Computed values

Within rev-vdW-DF2, the reaction SiH3N(CH3)2* → N(CH3)2* + SiH3* on Si-terminated CoSi2(111) precovered with 4.0 (Cp) per nm² (1.49 nm² surface supercell) (remark: the layer has a lower arrangement that the search missed; the barrier may be too high, as the path starts above the reactants' lowest state; the barrier may be too low, as DFT didn't follow the whole path) is found to have a N-Si bond length in the transition state (breaking bond) of 2.54 Å, a magnitude of the imaginary frequency at the transition state in the rigid-slab approximation of 151 cm⁻¹, a net Bader charge of the adsorbate at the transition state of 0.04 e and a zero-point energy correction to the forward activation energy of -0.09 eV.
the reaction SiH3N(CH3)2* → N(CH3)2* + SiH3* on Ni-terminated δ-Ni2Si(100) (axes b < a < c) precovered with 22.9 Ni per nm² (1.05 nm² surface supercell) was studied in rev-vdW-DF2, where its N-Si bond length in the transition state (breaking bond) equals 2.90 Å, its magnitude of the imaginary frequency at the transition state in the rigid-slab approximation equals 158 cm⁻¹, its net Bader charge of the adsorbate at the transition state equals 0.19 e and its zero-point energy correction to the forward activation energy equals -0.20 eV.